DFT results

We ran r2SCAN shifted to the HSE06 gap on NaY2AgS4 (sodium yttrium silver sulfide) (Imma, #74) and found that its direct optical absorption onset E_onset at 1 μm⁻¹ is 3.32 eV, its computed absorption onset relative to the band gap is 0.57 eV, its direct optical absorption onset E_onset at 10 μm⁻¹ is 3.73 eV, its α_dir(589 nm) is 0.00 per μm and its ideal PCE at 0.5 μm absorber thickness (direct transitions only) is 1.8 %.
When CuSiO3·H2O dioptase is calculated with r2SCAN shifted to the HSE06 gap, the direct optical absorption onset E_onset at 1 μm⁻¹ is 4.47 eV, the computed absorption onset relative to the band gap is 0.08 eV, the direct optical absorption onset E_onset at 10 μm⁻¹ is 4.51 eV, the α_dir(589 nm) is 0.00 per μm and the ideal PCE at 0.5 μm absorber thickness (direct transitions only) is 0.0 %.
We ran r2SCAN+U shifted to the HSE06 gap on Na3MnGa3O8 (sodium manganese gallium oxide) (R-3m, #166) and found that its direct optical absorption onset E_onset at 1 μm⁻¹ is 4.35 eV, its computed absorption onset relative to the band gap is 0.21 eV, its direct optical absorption onset E_onset at 10 μm⁻¹ is 4.49 eV, its α_dir(589 nm) is 0.00 per μm and its ideal PCE at 0.5 μm absorber thickness (direct transitions only) is 0.0 %.
We ran r2SCAN+U+rVV10 shifted to the HSE06 gap on TlSrMnCl5 (thallium strontium manganese chloride) (C2/c, #15) and found that its direct optical absorption onset E_onset at 1 μm⁻¹ is 5.42 eV, its computed absorption onset relative to the band gap is 0.03 eV, its direct optical absorption onset E_onset at 10 μm⁻¹ is 5.80 eV, its α_dir(589 nm) is 0.00 per μm and its ideal PCE at 0.5 μm absorber thickness (direct transitions only) is 0.0 %.
When C12H6F2N2O4Zn (Fdd2, #43) is calculated with r2SCAN+rVV10 shifted to the HSE06 gap, the direct optical absorption onset E_onset at 1 μm⁻¹ is 4.76 eV, the computed absorption onset relative to the band gap is 0.15 eV, the direct optical absorption onset E_onset at 10 μm⁻¹ is 5.50 eV, the α_dir(589 nm) is 0.00 per μm and the ideal PCE at 0.5 μm absorber thickness (direct transitions only) is 0.0 %.
When BaPdF4 (barium palladium fluoride) (I4/mcm, #140) is calculated with r2SCAN shifted to the HSE06 gap, the direct optical absorption onset E_onset at 1 μm⁻¹ is 4.16 eV, the computed absorption onset relative to the band gap is 0.37 eV, the direct optical absorption onset E_onset at 10 μm⁻¹ is 7.23 eV, the α_dir(589 nm) is 0.00 per μm and the ideal PCE at 0.5 μm absorber thickness (direct transitions only) is 0.0 %.
When LuScB2O6 (R-3, #148) is calculated with r2SCAN shifted to the HSE06 gap, the direct optical absorption onset E_onset at 1 μm⁻¹ is 6.67 eV, the computed absorption onset relative to the band gap is 0.08 eV, the direct optical absorption onset E_onset at 10 μm⁻¹ is 7.07 eV, the α_dir(589 nm) is 0.00 per μm and the ideal PCE at 0.5 μm absorber thickness (direct transitions only) is 0.0 %.
When KCaMnCl5 (C2/c) is calculated with r2SCAN+U+rVV10 shifted to the HSE06 gap, the direct optical absorption onset E_onset at 1 μm⁻¹ is 5.89 eV, the computed absorption onset relative to the band gap is 0.20 eV, the direct optical absorption onset E_onset at 10 μm⁻¹ is 6.74 eV, the α_dir(589 nm) is 0.00 per μm and the ideal PCE at 0.5 μm absorber thickness (direct transitions only) is 0.0 %.
When Na2PtBr4 (sodium platinum bromide) (I4/mmm, #139) is calculated with r2SCAN+rVV10 shifted to the HSE06 gap, the direct optical absorption onset E_onset at 1 μm⁻¹ is 3.39 eV, the computed absorption onset relative to the band gap is 0.69 eV, the direct optical absorption onset E_onset at 10 μm⁻¹ is 4.66 eV, the α_dir(589 nm) is 0.00 per μm and the ideal PCE at 0.5 μm absorber thickness (direct transitions only) is 2.0 %.
When CuMo2O7 (P2/c) is calculated with r2SCAN shifted to the HSE06 gap, the direct optical absorption onset E_onset at 1 μm⁻¹ is 3.70 eV, the computed absorption onset relative to the band gap is 0.15 eV, the direct optical absorption onset E_onset at 10 μm⁻¹ is 3.89 eV, the α_dir(589 nm) is 0.00 per μm and the ideal PCE at 0.5 μm absorber thickness (direct transitions only) is 0.7 %.
When LaSeF (Pnma, #62) is calculated with r2SCAN+rVV10 shifted to the HSE06 gap, the direct optical absorption onset E_onset at 1 μm⁻¹ is 4.09 eV, the computed absorption onset relative to the band gap is 0.09 eV, the direct optical absorption onset E_onset at 10 μm⁻¹ is 4.16 eV, the α_dir(589 nm) is 0.00 per μm and the ideal PCE at 0.5 μm absorber thickness (direct transitions only) is 0.0 %.
We ran r2SCAN+rVV10 shifted to the HSE06 gap on C15H18BrNO4S (P2_1, #4) and found that its direct optical absorption onset E_onset at 1 μm⁻¹ is 4.93 eV, its computed absorption onset relative to the band gap is 0.15 eV, its direct optical absorption onset E_onset at 10 μm⁻¹ is 5.30 eV, its α_dir(589 nm) is 0.00 per μm and its ideal PCE at 0.5 μm absorber thickness (direct transitions only) is 0.0 %.
We ran r2SCAN+U shifted to the HSE06 gap on K2CrCl5·H2O (Pnma, #62) and found that its direct optical absorption onset E_onset at 1 μm⁻¹ is 4.40 eV, its computed absorption onset relative to the band gap is 0.11 eV, its direct optical absorption onset E_onset at 10 μm⁻¹ is 4.79 eV, its α_dir(589 nm) is 0.00 per μm and its ideal PCE at 0.5 μm absorber thickness (direct transitions only) is 0.0 %.
We ran r2SCAN+U shifted to the HSE06 gap on SnCrMgLaO6 (Pc, #7) and found that its direct optical absorption onset E_onset at 1 μm⁻¹ is 4.50 eV, its computed absorption onset relative to the band gap is 0.41 eV, its direct optical absorption onset E_onset at 10 μm⁻¹ is 5.95 eV, its α_dir(589 nm) is 0.00 per μm and its ideal PCE at 0.5 μm absorber thickness (direct transitions only) is 0.0 %.
We ran r2SCAN shifted to the HSE06 gap on Zn2K3Cl2F5 (I4/mmm, #139) and found that its direct optical absorption onset E_onset at 1 μm⁻¹ is 6.49 eV, its computed absorption onset relative to the band gap is 0.45 eV, its direct optical absorption onset E_onset at 10 μm⁻¹ is 7.69 eV, its α_dir(589 nm) is 0.00 per μm and its ideal PCE at 0.5 μm absorber thickness (direct transitions only) is 0.0 %.
When Rb2LiCuCl4 (Fddd) is calculated with r2SCAN+rVV10 shifted to the HSE06 gap, the direct optical absorption onset E_onset at 1 μm⁻¹ is 4.54 eV, the computed absorption onset relative to the band gap is 0.27 eV, the direct optical absorption onset E_onset at 10 μm⁻¹ is 6.19 eV, the α_dir(589 nm) is 0.00 per μm and the ideal PCE at 0.5 μm absorber thickness (direct transitions only) is 0.0 %.
We ran r2SCAN+U shifted to the HSE06 gap on CsCe2Br7 (cesium cerium bromide) (Pnma, #62) and found that its direct optical absorption onset E_onset at 1 μm⁻¹ is 4.35 eV, its computed absorption onset relative to the band gap is 0.01 eV, its direct optical absorption onset E_onset at 10 μm⁻¹ is 5.82 eV, its α_dir(589 nm) is 0.00 per μm and its ideal PCE at 0.5 μm absorber thickness (direct transitions only) is 0.0 %.
We ran r2SCAN+rVV10 shifted to the HSE06 gap on BiInCl6 (bismuth indium chloride) (C2, #5) and found that its direct optical absorption onset E_onset at 1 μm⁻¹ is 4.73 eV, its computed absorption onset relative to the band gap is 0.15 eV, its direct optical absorption onset E_onset at 10 μm⁻¹ is 4.89 eV, its α_dir(589 nm) is 0.00 per μm and its ideal PCE at 0.5 μm absorber thickness (direct transitions only) is 0.0 %.
When C14H11ClN2O4S (P2_1, #4) is calculated with r2SCAN+rVV10 shifted to the HSE06 gap, the direct optical absorption onset E_onset at 1 μm⁻¹ is 4.40 eV, the computed absorption onset relative to the band gap is 0.02 eV, the direct optical absorption onset E_onset at 10 μm⁻¹ is 4.73 eV, the α_dir(589 nm) is 0.00 per μm and the ideal PCE at 0.5 μm absorber thickness (direct transitions only) is 0.0 %.
We ran r2SCAN shifted to the HSE06 gap + SOC on TlKSeO4 (Cmcm, #63) and found that its direct optical absorption onset E_onset at 1 μm⁻¹ is 4.84 eV, its computed absorption onset relative to the band gap is 0.06 eV, its direct optical absorption onset E_onset at 10 μm⁻¹ is 4.95 eV, its α_dir(589 nm) is 0.00 per μm and its ideal PCE at 0.5 μm absorber thickness (direct transitions only) is 0.0 %.
When Li2VO8P2 (P2_1/c, #14) is calculated with r2SCAN+U shifted to the HSE06 gap, the direct optical absorption onset E_onset at 1 μm⁻¹ is 4.31 eV, the computed absorption onset relative to the band gap is 0.08 eV, the direct optical absorption onset E_onset at 10 μm⁻¹ is 5.86 eV, the α_dir(589 nm) is 0.00 per μm and the ideal PCE at 0.5 μm absorber thickness (direct transitions only) is 0.0 %.
We ran r2SCAN+U shifted to the HSE06 gap on Na2NiGaF7 (sodium nickel gallium fluoride) (Imma, #74) and found that its direct optical absorption onset E_onset at 1 μm⁻¹ is 6.44 eV, its computed absorption onset relative to the band gap is 0.52 eV, its direct optical absorption onset E_onset at 10 μm⁻¹ is 8.25 eV, its α_dir(589 nm) is 0.00 per μm and its ideal PCE at 0.5 μm absorber thickness (direct transitions only) is 0.0 %.
We ran r2SCAN+rVV10 shifted to the HSE06 gap on C14H16N2O4 (Pc, #7) and found that its direct optical absorption onset E_onset at 1 μm⁻¹ is 5.00 eV, its computed absorption onset relative to the band gap is 0.71 eV, its direct optical absorption onset E_onset at 10 μm⁻¹ is 5.34 eV, its α_dir(589 nm) is 0.00 per μm and its ideal PCE at 0.5 μm absorber thickness (direct transitions only) is 0.0 %.
When MgBeS2 (magnesium beryllium sulfide) (I-42d, #122) is calculated with r2SCAN shifted to the HSE06 gap, the direct optical absorption onset E_onset at 1 μm⁻¹ is 5.33 eV, the computed absorption onset relative to the band gap is 1.15 eV, the direct optical absorption onset E_onset at 10 μm⁻¹ is 5.67 eV, the α_dir(589 nm) is 0.00 per μm and the ideal PCE at 0.5 μm absorber thickness (direct transitions only) is 0.0 %.
We ran r2SCAN shifted to the HSE06 gap on NaAgZnCl4 (Imma) and found that its direct optical absorption onset E_onset at 1 μm⁻¹ is 4.61 eV, its computed absorption onset relative to the band gap is 0.76 eV, its direct optical absorption onset E_onset at 10 μm⁻¹ is 5.29 eV, its α_dir(589 nm) is 0.00 per μm and its ideal PCE at 0.5 μm absorber thickness (direct transitions only) is 0.0 %.
We ran r2SCAN shifted to the HSE06 gap on NaLiLa2S4 (sodium lithium lanthanum sulfide) (Imma, #74) and found that its direct optical absorption onset E_onset at 1 μm⁻¹ is 3.54 eV, its computed absorption onset relative to the band gap is 0.38 eV, its direct optical absorption onset E_onset at 10 μm⁻¹ is 3.65 eV, its α_dir(589 nm) is 0.00 per μm and its ideal PCE at 0.5 μm absorber thickness (direct transitions only) is 1.4 %.
We ran r2SCAN+U+rVV10 shifted to the HSE06 gap on Na3Tl3CoBr8 (R-3m) and found that its direct optical absorption onset E_onset at 1 μm⁻¹ is 3.47 eV, its computed absorption onset relative to the band gap is 0.30 eV, its direct optical absorption onset E_onset at 10 μm⁻¹ is 4.89 eV, its α_dir(589 nm) is 0.00 per μm and its ideal PCE at 0.5 μm absorber thickness (direct transitions only) is 1.5 %.
When C28H28N2O4 (P-1, #2) is calculated with r2SCAN+rVV10 shifted to the HSE06 gap, the direct optical absorption onset E_onset at 1 μm⁻¹ is 3.40 eV, the computed absorption onset relative to the band gap is 0.02 eV, the direct optical absorption onset E_onset at 10 μm⁻¹ is 3.45 eV, the α_dir(589 nm) is 0.00 per μm and the ideal PCE at 0.5 μm absorber thickness (direct transitions only) is 1.6 %.
We ran r2SCAN+U+rVV10 shifted to the HSE06 gap on LiTlFeBr4 (lithium thallium iron bromide) (I-4, #82) and found that its direct optical absorption onset E_onset at 1 μm⁻¹ is 3.81 eV, its computed absorption onset relative to the band gap is 0.23 eV, its direct optical absorption onset E_onset at 10 μm⁻¹ is 4.78 eV, its α_dir(589 nm) is 0.00 per μm and its ideal PCE at 0.5 μm absorber thickness (direct transitions only) is 0.3 %.
We ran r2SCAN+U shifted to the HSE06 gap on MgMoF5 (magnesium molybdenum fluoride) (C2/c, #15) and found that its direct optical absorption onset E_onset at 1 μm⁻¹ is 4.63 eV, its computed absorption onset relative to the band gap is 0.67 eV, its direct optical absorption onset E_onset at 10 μm⁻¹ is 7.65 eV, its α_dir(589 nm) is 0.00 per μm and its ideal PCE at 0.5 μm absorber thickness (direct transitions only) is 0.0 %.
When Bi2O(SeO4)2 (P-1) is calculated with r2SCAN shifted to the HSE06 gap, the direct optical absorption onset E_onset at 1 μm⁻¹ is 4.60 eV, the computed absorption onset relative to the band gap is 0.06 eV, the direct optical absorption onset E_onset at 10 μm⁻¹ is 5.18 eV, the α_dir(589 nm) is 0.00 per μm and the ideal PCE at 0.5 μm absorber thickness (direct transitions only) is 0.0 %.
We ran r2SCAN shifted to the HSE06 gap on La4B6O15 (C2/c, #15) and found that its direct optical absorption onset E_onset at 1 μm⁻¹ is 6.75 eV, its computed absorption onset relative to the band gap is 0.23 eV, its direct optical absorption onset E_onset at 10 μm⁻¹ is 7.01 eV, its α_dir(589 nm) is 0.00 per μm and its ideal PCE at 0.5 μm absorber thickness (direct transitions only) is 0.0 %.